Computed values

r2SCAN+SOC gives CuCdOS (P4/nmm) (biaxial ε_∥ = +1.5%, (100) plane) a near-Fermi-level density of states (DOS, window half-width ≈ 0.2 eV) of 0.243 states/eV per atom, a strain energy per atom of 2.093 meV per atom and an average in-plane stress (σ_xx + σ_yy)/2 (tensile > 0) of 1.514 GPa. PBEsol predicts that PdSbSe (Pmn21) (remark: without LO-TO splitting) has a highest phonon wavenumber at q = 0 (without LO–TO splitting) of 199 cm-1.